Computed values

PbZnTe2 [P3m1]
functional: r2SCAN+rVV10
hole mass (harmonic mean over directions): 0.376 m_e

W2Mo2S3Se5 [Cm, #8], (100) in-plane biaxial strain of -1%
functional: GFN1-xTB (tight binding)
hole mass (harmonic mean over directions): 1.374 m_e

PbZnSeTe [R3m, #160]
functional: WC
hole mass (harmonic mean over directions): 0.398 m_e

PbSrHfSnO6 [Pmmm, #47], at 9 GPa
functional: SCAN
remark: doubtful
hole mass (harmonic mean over directions): 0.604 m_e

La2YAl3O9 [P4/mmm, #123], (001) in-plane biaxial strain of -0.75%
functional: DFT-PBEsol
remark: doubtful
hole mass (harmonic mean over directions): 0.933 m_e

WMo3S8 [Imm2], +2.4% biaxial strain in the (010) plane
functional: DFT-r2SCAN
hole mass (harmonic mean over directions): 0.591 m_e

Li2LuCl5 [I4/m, #87], -2.25% [110] uniaxial strain, lateral dimensions fixed
functional: WC
remark: doubtful
hole mass (harmonic mean over directions): 1.221 m_e

ordered AlSb0.25As0.75 [P-43m, #215]
functional: SCAN
hole mass (harmonic mean over directions): 0.230 m_e
shear modulus (Hill average): 41.32 GPa
Young's modulus (Hill average): 103.8 GPa
elastic constant C11: 108.8 GPa
elastic constant C12: 51.70 GPa

In3GaAl4O12 [R3, #146], at 10 GPa
functional: DFT-PBEsol
remark: doubtful
hole mass (harmonic mean over directions): 2.649 m_e

SnMgGe2N4 [Cm, #8]
functional: DFT-PBE
hole mass (harmonic mean over directions): 0.804 m_e

MgLa2O4 [I4/mmm], +1.6% biaxial strain in the (001) plane, other dimensions held
functional: DFT-r2SCAN
remark: doubtful
hole mass (harmonic mean over directions): 1.899 m_e

HfSSe [P3m1, #156]
functional: DFT-r2SCAN
hole mass (harmonic mean over directions): 0.322 m_e